Calculations on In₂Ga₂N₃Sb in R3m, #160 (at 4 gigapascals) with SOGGA11 yield a volume of 17 Å^3/atom.